First-principles data

- cubic Zn₄GeSiO₈ in F4̄3m: r2SCAN shear modulus 77 GPa, Young modulus 205 GPa